a-HfO2 with an OH site density of 6.7 sites/nm², reaction O-[C3H9Si]* + Y(MeCp)3 → O-Y(MeCp)2* + [C3H9Si]MeCp (Y(MeCp)3 = tris(methylcyclopentadienyl)yttrium) at a full inhibitor layer of (dimethylamino)trimethylsilane (bound by SiMe3(NMe2) + H* → SiC3H9* + C2H7N; 2.5 per nm²), less one molecule per cell,, slab cell with a surface area of 1.19 nm² by optB88-vdW//r2SCAN+rVV10 (remark: not checked against measurements; one patch of a glass that a learned potential made) => ΔE_rxn (separated reactants → adsorbed products) -0.08 eV, reaction energy from the separated reactants to the separated products 0.81 eV